Q: What does transition-state theory with Eckart tunneling on CCSD(T)//ωB97X-D3(BJ) give for the gas-phase reaction InCl3 + HBr → InBrCl2 + HCl (remark: the same calculation in ωB97M-V missed its lab check on rates; overstated, as the saddle lies below the reactants; its basis overbinds saddles with such heavy atoms, so the barrier is probably too low)?
A: The log10 of the high-pressure-limit rate constant (cm³ molecule⁻¹ s⁻¹) at 100 °C is -10.9, the log10 of the high-pressure-limit rate constant (cm³ molecule⁻¹ s⁻¹) at 200 °C is -11.3, the log10 of the high-pressure-limit rate constant (cm³ molecule⁻¹ s⁻¹) at 300 °C is -11.6 and the log10 of the high-pressure-limit rate constant (cm³ molecule⁻¹ s⁻¹) at 400 °C is -11.7.